First-principles data

When the recoil ejection of Br from the surface of initially clean Cu(110) with 2.8 Br atoms added per nm² (kick along the outward normal to the Br atom, which has 2 Br-Cu bonds to the surface and is outermost, 0.72 nm² cell at 0 K, one trajectory after a recoil of 3.941 eV) is calculated with r2SCAN molecular dynamics, the rise of the Br (at 17.18 fs) is 0.51 Å, the rise of the Br (at 37.69 fs) is 1.05 Å, the rise of the Br (at 62.6 fs) is 1.58 Å, the rise of the Br (at 87.82 fs) is 2.02 Å, the rise of the Br (at 123.06 fs) is 2.54 Å and the rise of the Br (at 158.93 fs) is 3.01 Å.